Calculated properties

| crystal | space group | case | method | remark | result |
|---|---|---|---|---|---|
| tantalum aluminum antimonide (Ta6AlSb) | Pm-3, #200 | - | r2SCAN | - | bulk modulus 193 GPa |
| Zr4ZnGa10Al | P4mm | - | PBEsol | - | density 7.19 g/cm³; energy above competing phases 28 meV/atom; states at Fermi level 0.24 per eV per atom |
| Ga7AlAs8 | F-43m | - | HISS | - | calculated band gap by HISS 1.84 eV |
| NaAgBi | P-6m2 | - | r2SCAN | - | density 7.47 g/cm³; cohesive energy 2.29 eV/atom; states at Fermi level 0.19 per eV per atom |
| Ti2SnO6 | P-31m | - | G0W0 with the Bethe-Salpeter equation (from r2SCAN) | estimated for the indirect exciton, with the direct one at 3.68 eV | calculated optical gap by G0W0 and the Bethe-Salpeter equation 3.20 eV |
| praseodymium cobalt arsenide (PrCo2As2) | I4/mmm, #139 | - | r2SCAN | 4f moments left out; the magnetic order is undecided | largest atomic moment 0.99 μB; magnetisation 0.27 T; size of the spin polarisation at Fermi level 5 %; lead of parallel spins over the best other order 0.0 meV per magnetic atom |
| strontium titanium oxide (Sr4Ti3O10) | I4/mmm, #139 | point defect Bi_{Ti} | the study of a defect (r2SCAN, against HSE06's band edges, with one trapped carrier's self-interaction removed) | - | defect's formation energy in mid-gap, under the growth that favours it 1.23 eV |
| CeGeO4 (cerium(IV) germanate) | I4_1/amd, #141 | (100) slab | r2SCAN | - | ionization energy 7.42 eV |